First-principles data

Sr2CaAl3 in No. 123 was studied in SevenNet-0 (machine-learned potential), where its ΔHf equals -0.1 eV per atom.